crystal & symmetry & case & functional & remark & result \\
\hline
N4RuTi2Zr & P-6m2, #187 & - & RPA@r²SCAN & - & formation energy -0.85 eV per atom \\
Co3CuS4Se4 & C2/m, #12 & - & PET-OMat-S (machine-learned potential) & doubtful: it includes the strain energy of another functional's geometry & formation energy -0.23 eV per atom \\
C12H36Br2P4Tc & I-42m, #121 & at 2 GPa & HSE & doubtful: the run may have ended in a false, metastable or unconverged electronic or spin state & theoretical band gap 0.00 eV \\
Au4Ge2MnNiS8 & Amm2, #38 & - & PET-OMat-S (machine-learned potential) & - & volume 21.2 Å³ per atom \\